First-principles data

Formula  Space group  Functional  Result
ZnPd3Zr2  P4mm  r2SCAN meta-GGA  colour CIELAB (L*) 74; colour CIELAB (a*) -1; colour CIELAB (b*) 5; colour CIELAB (C*) 5
diiron silicide (Fe2Si)  Pnma  r2SCAN meta-GGA  nearest neighbours (Fe–Si) 2.35 Å; nearest neighbours (Fe–Fe) 2.44 Å
Cu(C3H4O3N)2·2H2O  P-1  r2SCAN+rVV10  gap slope with pressure -66.7 meV/GPa; theoretical gap slope with log volume 1.13 eV; theoretical least direct gap slope with log volume 1.11 eV; hydrostatic bulk modulus 16.9 GPa
Pt2IrLa3  C2/m  r2SCAN meta-GGA  resistivity times mean free path along worst axis 24.1 ×10⁻¹⁶ Ω m²
Zr5Pt3  P63/mcm  r2SCAN meta-GGA  absorption of a small sphere in water (400 to 700 nm) 15 μm²/μm³; absorption of a small sphere in water (700 to 1350 nm) 5.0 μm²/μm³
AlAgY2  Pmma  r2SCAN meta-GGA  resistivity times mean free path along worst axis 23.4 ×10⁻¹⁶ Ω m²
RbSeH  P21/m  HSE06 hybrid DFT  theoretical least direct gap 3.69 eV; theoretical band gap with spin-orbit coupling 3.57 eV; theoretical least direct gap with spin-orbit coupling 3.57 eV
Ti2WZn  P4/mmm  r2SCAN meta-GGA  field gradient Vzz (Ti) 3.94 ×10²¹ V/m²; field gradient's asymmetry (Ti) 0.45; quadrupole coupling size (Ti) 23.5 MHz; highest NQR line (Ti) 4.93 MHz; field gradient Vzz (W) -22.1 ×10²¹ V/m²; field gradient's asymmetry (W) 0.00
Zn2Rh3Hf2  C2/m  r2SCAN meta-GGA  electrons per atom (filled shells, Hf 5d) 3.0; band centre from the Fermi level (filled shells, Hf 5d) -2.99 eV; electrons per atom (filled shells, Rh 4d) 8.4; band centre from the Fermi level (filled shells, Rh 4d) -2.88 eV; electrons per atom (filled shells, Zn 3d) 9.9; band centre from the Fermi level (filled shells, Zn 3d) -7.34 eV
Ag3K4CsF12  Im-3  HSE06 hybrid DFT  sizes of the largest moments within atomic spheres (Ag) 0.41 μB
Na2DyWO8P  Ibca  r2SCAN meta-GGA  field gradient Vzz (P) 1.40 ×10²¹ V/m²; field gradient's asymmetry (P) 0.13
Bi3AsS3  P21/m  r2SCAN+rVV10  field gradient Vzz (As) -3.90 ×10²¹ V/m²; field gradient's asymmetry (As) 0.07; quadrupole coupling size (As) 29.3 MHz; highest NQR line (As) 14.7 MHz
U2CrTl2S6  C2/m  r2SCAN+rVV10  field gradient Vzz (Tl) -9.00 ×10²¹ V/m²; field gradient's asymmetry (Tl) 0.08; field gradient Vzz (Cr) -2.29 ×10²¹ V/m²; field gradient's asymmetry (Cr) 0.10; quadrupole coupling size (Cr) 8.29 MHz; highest NQR line (Cr) 4.15 MHz
MgPd3Au2  P-62m  r2SCAN meta-GGA  unscreened plasma energy of free electrons 5.59 eV; least unscreened plasma energy over polarisations 5.41 eV; plasmonic quality −ε1/ε2 at 633 nm 0.36; sunlight absorbed by an opaque piece 35 %; daylight through a 10 nm film 28 %; width of hyperbolic range 0.00 eV
Zn5Cu3La2  P-4m2  r2SCAN meta-GGA  states at the Fermi level per eV per atom of its element (La 5d) 1.55; states at the Fermi level per eV per atom of its element (La 4f) 0.14; states at the Fermi level per eV per atom of its element (Cu 3d) 0.096; states at the Fermi level per eV per atom of its element (Zn 3d) 0.011
C4H8Br2CuN2O4  C2/c  r2SCAN+rVV10  mean Bader charge (N) -0.71 e; mean Bader charge (H) 0.42 e; mean Bader charge (Cu) 1.08 e; mean Bader charge (C) 0.48 e; mean Bader charge (O) -0.94 e; mean Bader charge (Br) -0.58 e
Fe3TiSn2P6O24  R3  r2SCAN+U  energy above hull 79 meV/atom; density 3.66 g/cm³; formation energy with spin-orbit coupling -2.281 eV/atom
Tm2O2Se  P-3m1  r2SCAN meta-GGA  field gradient Vzz (O) -2.02 ×10²¹ V/m²; field gradient's asymmetry (O) 0.00; quadrupole coupling size (O) 1.25 MHz; highest NQR line (O) 0.375 MHz; field gradient Vzz (Se) 7.09 ×10²¹ V/m²; field gradient's asymmetry (Se) 0.00
NiFePa2O8  I-4  HSE06 hybrid DFT  sizes of the largest moments within atomic spheres (Fe) 3.90 μB; sizes of the largest moments within atomic spheres (Ni) 2.06 μB; sizes of the largest moments within atomic spheres (O) 0.14 μB
HfAu4In  C2/m  r2SCAN meta-GGA  shear modulus 40.6 GPa; Young's modulus 111 GPa; Poisson ratio 0.36; density 16 g/cm³; hydrostatic bulk modulus 128 GPa; universal anisotropy index 1.8
Mn2AgNaBr6  R3  r2SCAN+U+rVV10 shifted to the HSE06 gap  onset of direct absorption at 1 per μm 4.45 eV; theoretical onset above band gap 0.47 eV; onset of direct absorption at 10 per μm 4.79 eV; direct absorption at 589 nm 0.00 per μm; efficiency of an ideal solar cell 0.5 μm thick by direct absorption 0.0 %
Cu2ScY  P4/mmm  r2SCAN meta-GGA  wavelength (dip in reflectance) 420 nm; reflectance (dip in reflectance) 30 %
Ru3WTa4  I4/mmm  r2SCAN meta-GGA  states at the Fermi level per eV per atom of its element (Ta 5d) 0.64; states at the Fermi level per eV per atom of its element (W 5d) 0.17; states at the Fermi level per eV per atom of its element (Ru 4d) 0.74
HgK6F8  R-3  HSE06 hybrid DFT  theoretical band gap 5.36 eV